First-principles data

Calculations on In₇PAs₆ (R3m, #160) with MACE-MPA-0 (machine-learned potential) yield a bulk modulus B_0 of 55 GPa.
Calculations on Hf₄CoP (P4/mcc, #124) with GGA-PBEsol yield a density of states within about 0.4 eV of the Fermi energy of 0.907 states/eV per atom.
Calculations on HfMnO₄ (P2₁/c, #14) with MACE-MPA-0 (machine-learned potential) yield a bulk modulus B_0 of 167 GPa.
Calculations on Fe₃Co (Immm, #71) (+1.5% equibiaxial strain in (010)) with r2SCAN meta-GGA yield a density of states within about 0.2 eV of the Fermi energy of 0.382 states/eV per atom, a mean carrier speed at the Fermi energy of 5.170 10⁵ m/s, an electron spin polarization in an energy window around E_F of -32.54 %, a maximum site-projected spin moment of 2.886 μ_B, a strain energy E_s of 5.392 meV per atom and an average in-plane stress (tensile positive) of 5.018 GPa.
Calculations on MgZn₆Se₅Te₂ (R3m, #160) (-0.8% equibiaxial strain in (0001)) with GGA-PBEsol yield a strain energy E_s of 1.247 meV per atom and an average in-plane stress (tensile positive) of -0.912 GPa.
With MACE-MPA-0 (machine-learned potential), we obtain for V₇Ir (I4/mmm, #139) a volume of 13.5 A^3/atom.
Calculations on Fe2AsTe (P63/mmc) with HSE06 hybrid DFT yield a total magnetic moment per atom of 1.11 μ_B/atom.
Calculations on TaTi3Al8 (Cm) with HSE06 hybrid DFT (remark: doubtful: it includes the strain energy of another functional's geometry) yield a formation energy from the elements of -0.45 eV/atom.
Calculations on W4GeC (P2/c) with r2SCAN meta-GGA yield a formation energy from the elements of 0.43 eV/atom.
With HSE06 hybrid DFT, we obtain for CuBC₄N₄ (copper(I) tetracyanoborate) (P4̄3m, #215) a m_e* of 2.45 m₀.
With rVV10, we obtain for C₇H₈S (P2₁, #4) (+1.2% equibiaxial strain in (010)) a m_e* of 1.35 m₀.
With r2SCAN meta-GGA, we obtain for Nb₂Pt₂GeSi (Pmc2₁, #26) a volumetric mass density of 11.99 g/cm^3, an average nearest-neighbor distance ⟨d_NN⟩ of 2.493 angstrom, a length of lattice vector a of 3.850 angstrom, a lattice parameter b of 7.486 angstrom, a unit cell dimension c of 6.504 angstrom and a mean Pt-site bond distance (CN = 4) of 2.470 angstrom.
Calculations on Ag₂Li₂TiS₄ (I4̄2m, #121) (uniaxial [001] strain of -1%) with r2SCAN meta-GGA yield a volume of 21.0 A^3/atom.
With MACE-MPA-0 (machine-learned potential), we obtain for PtAu₅ (P2/m, #10) a formation energy from the elements of 0.02 eV/atom.
With AM05, we obtain for Rb₂SI₄ (I4/mmm, #139) (using the Rb₂SBr₄ cell parameters) a direction-averaged hole mass m_h (harmonic mean) of 0.565 m₀.
With r2SCAN meta-GGA, we obtain for Ag₁₀Au₂In₃Bi (Pmmm, #47) a density of states within about 0.4 eV of the Fermi energy of 0.307 states/eV per atom.
Calculations on Fe₃As (Pm3̄m, #221) with SOGGA yield a total magnetic moment per atom of 1.53 μ_B/atom.
Calculations on Mg₃Zn₄Te₇ (Cm, #8) (using the Cd₃Zn₄Te₇ cell parameters) with HSE06 hybrid DFT yield an average nearest-neighbor distance ⟨d_NN⟩ of 2.706 angstrom and a mean Mg-site bond distance (CN = 4) of 2.803 angstrom.
With PET-OMat-S (machine-learned potential), we obtain for IrNi₂Sn (P4/mmm, #123) an elastic stiffness coefficient c44 of 102.5 GPa, a VRH Poisson's ratio of 0.317, a longitudinal sound velocity v_l (polycrystalline) of 4.812 km s⁻¹, a v_t (polycrystal) of 2.491 km s⁻¹ and a Debye temperature (elastic) of 344.6 K.
Calculations on Ca5Bi2O2 (P4/mmm) (+1.2% biaxial strain in the (001) plane) with PBEsol+D3 yield a strain energy E_s of 2.881 meV per atom and an average in-plane stress (tensile positive) of 1.623 GPa.
With r²SCAN+D3(BJ), we obtain for β-zirconium monosilicide (Cmcm, #63) (-3% [001] uniaxial strain, lateral dimensions fixed) a density of states within about 0.2 eV of the Fermi energy of 0.240 states/eV per atom, a mean carrier speed at the Fermi energy of 5.563 10⁵ m/s, a strain energy E_s of 14.37 meV per atom and a uniaxial normal stress (compression negative) of -9.175 GPa.
Calculations on Mn₅Ni (P4/mmm, #123) with GGA-PBEsol (remark: doubtful) yield a calculated band gap of 0.00 eV.
With WC, we obtain for Ni₂GeSe₄ (Fd3̄m, #227) a volume of 19.4 A^3/atom.
Calculations on Cu₂ZnGeSe₄ (copper zinc germanium selenide) (Pmn2₁, #31) (+1.6% equibiaxial strain in (100), other strain components zero) with r2SCAN meta-GGA yield an average nearest-neighbor distance ⟨d_NN⟩ of 2.425 angstrom, a minimum first-shell coordination distance d_min of Cu of 2.420 angstrom and a maximum first-shell bond length around copper of 2.450 angstrom.